PBEsol gives the aluminum thallium sulfide AlTlS2 (space group No. 194) a calculated HOMO-LUMO energy gap ΔEHL of 0.000 eV.
PET-MAD-S 1.6+D3(BJ) (machine-learned potential) predicts that the (111) surface of antifluorite Mg2Ge (space group Fm-3m) (3.7 Å film) has a surface energy σ of 0.82 J/m².
LDA predicts that a two-dimensional structure of 1T-titanium diselenide (2 monolayers) has an electron work function of 5.63 eV.
r2SCAN gives a substitutional P impurity at the O site (P_O) (site 1 of 3) in Sc2MgGeO6 (space group No. 14) (substitution level 1/24) a total spin moment per cell of 1 μB and a maximum atom-resolved spin moment of 0.328 μB.
GLLB-SC predicts that alpha-aluminum fluoride has a calculated minimum direct band gap of 13.41 eV. As measured, it has a band gap of 11.0 eV (approximate value).
PBE gives a (110)-oriented surface of triiron aluminide (Fe3Al) (space group No. 225) (film 8.1 angstroms in thickness) an electron work function of 4.72 eV.
PBEsol gives a (110) slab of intermetallic TiAu (~7 Å thick, outermost Au replaced by Cu) an average nearest-neighbor distance of 2.602 Å, a thickness t measured between outermost atomic centres of 5.499 Å and a dNN between a substituted site and the rest of the film of 2.536 Å.
PET-OMat-S (machine-learned potential) predicts that silicon dicarbide (SiC2) (space group No. 164) has a volume of 9.2 Å³ per atom.
PBE+D3(BJ) gives ordered GeAs0.5P0.5 (space group No. 8) a volume of 21.3 Å³ per atom.
PBEsol predicts that CoAgCu (space group P3m1) (remark: not the ground state) has a formation enthalpy of 0.30 eV atom⁻¹.
r2SCAN predicts that InGaAsBi(11-20) surface (space group No. 160) (film 4.4 angstroms in thickness) has a calculated minimum direct band gap of 1.625 eV.
PBE+SOC gives Sb2SeTe2 (space group No. 11) (remark: doubtful: it includes the strain energy of another functional's geometry) a formation enthalpy of -0.15 eV atom⁻¹.
PBEsol predicts that a substitutional As impurity at the S site (As_S) in a sheet of TaSSe (substitution level 1/12) has an electron work function of 4.91 eV.
HSE06@PBE gives a (010)-oriented surface of indium gallium aluminum nitride InGaAlN3 (space group No. 8) (film 14.7 angstroms in thickness) a calculated E_gap of 2.37 eV.
r2SCAN predicts that ordered PdGe0.5Si0.5(100) surface (space group No. 31) (film 3.5 angstroms in thickness) has an electronic density of states near the Fermi level (within about 0.2 eV) of 0.399 states/eV per atom.
AM05 gives a (101) slab of cupric oxide (CuO) (~8 Å thick, outermost O replaced by Se) an electronic density of states near the Fermi level (within about 0.2 eV) of 0.503 states/eV per atom, a spin polarisation in the vicinity of the Fermi level of 3.89 % and a maximum atom-resolved spin moment of 0.219 μB.